| crystal | symmetry | case | theory | remark | result |
|---|---|---|---|---|---|
| C | Fd-3m, cubic | Au interstitial (Au(i)), in the energetically most favorable arrangement on its migration route | PBEsol | the same calculation in r2SCAN missed its lab check | charge-state -1 relaxation volume, Fermi level pinned to the valence band edge 25.4 Å³; relaxation volume at charge -1, Fermi level at the bottom of the conduction band 24.6 Å³ |
| zinc-blende SiC | - | Ni atom occupying a Si lattice site (Ni(Si)), charge-state-specific ground-state geometry | DD-r²SCAN | not checked against measurements | charge-state +1 relaxation volume, Fermi level pinned to the valence band edge 0.7 Å³; relaxation volume at charge +1, Fermi level at the bottom of the conduction band 0.4 Å³; change in formation energy per unit tensile biaxial strain in the (001) plane for charge state +1 with the Fermi level at the valence band maximum -13 meV/%; dE_f/dε for uniaxial stress ∥ [110] (ε > 0 in tension, q = +1, E_F = E_VBM, min. over orientations) -32 meV/%; maximum strain derivative of the defect formation energy over orientations, uniaxial tension along [110], charge state +1, Fermi level at the VBM 18 meV/% |
| zircon-type HfSiO4 | - | Ga interstitial (Ga(i)), in the energetically most favorable arrangement on its migration route | PBEsol | not checked against measurements | charge-state +1 relaxation volume, Fermi level pinned to the valence band edge 11.4 Å³; relaxation volume at charge +1, Fermi level at the bottom of the conduction band 15.0 Å³ |
| Si | - | Hf interstitial (Hf(i)), charge-state-specific ground-state geometry | r2SCAN | the spin is unsure | charge-state +2 relaxation volume, Fermi level pinned to the valence band edge 16.2 Å³; relaxation volume at charge +2, Fermi level at the bottom of the conduction band 10.5 Å³; change in formation energy per unit tensile biaxial strain in the (001) plane for charge state +2 with the Fermi level at the valence band maximum -124 meV/%; dE_f/dε for uniaxial stress ∥ [110] (ε > 0 in tension, q = +2, E_F = E_VBM, min. over orientations) -64 meV/%; maximum strain derivative of the defect formation energy over orientations, uniaxial tension along [110], charge state +2, Fermi level at the VBM -52 meV/% |
| quartz-type GeO2 | - | F atom occupying an O lattice site (F(O)), charge-state-specific ground-state geometry | r2SCAN | not checked against measurements | charge-state -1 relaxation volume, Fermi level pinned to the valence band edge 2.0 Å³; relaxation volume at charge -1, Fermi level at the bottom of the conduction band -4.7 Å³; change in formation energy per unit tensile biaxial strain in the (001) plane for charge state -1 with the Fermi level at the valence band maximum -41 meV/%; dE_f/dε for uniaxial stress ∥ [100] (ε > 0 in tension, q = -1, E_F = E_VBM, min. over orientations) -25 meV/%; maximum strain derivative of the defect formation energy over orientations, uniaxial tension along [100], charge state -1, Fermi level at the VBM -6 meV/% |
| VSi2 | P6_222, hexagonal | vanadium-on-Si antisite defect | r2SCAN | - | relaxation volume in a 162-site supercell 2.6 Å³; Bader net charge of the vanadium atom in the antisite defect 0.68 e |
| AlN | - | complex formed by the N vacancy and a Ge atom occupying an Al lattice site (V(N)–Ge(Al)), charge-state-specific ground-state geometry | r2SCAN | not checked against measurements | charge-state +2 relaxation volume, Fermi level pinned to the valence band edge 2.4 Å³; relaxation volume at charge +2, Fermi level at the bottom of the conduction band 15.9 Å³; change in formation energy per unit tensile biaxial strain in the (001) plane for charge state +2 with the Fermi level at the valence band maximum 165 meV/%; dE_f/dε for uniaxial stress ∥ [100] (ε > 0 in tension, q = +2, E_F = E_VBM, min. over orientations) 44 meV/%; maximum strain derivative of the defect formation energy over orientations, uniaxial tension along [100], charge state +2, Fermi level at the VBM 66 meV/% |
| wurtzite BeO | P6_3mc, hexagonal | H interstitial (H(i)), in the energetically most favorable arrangement on its migration route | r2SCAN | a rival form or path lies close; not checked against measurements | charge-state +1 relaxation volume, Fermi level pinned to the valence band edge 4.6 Å³; relaxation volume at charge +1, Fermi level at the bottom of the conduction band 12.5 Å³ |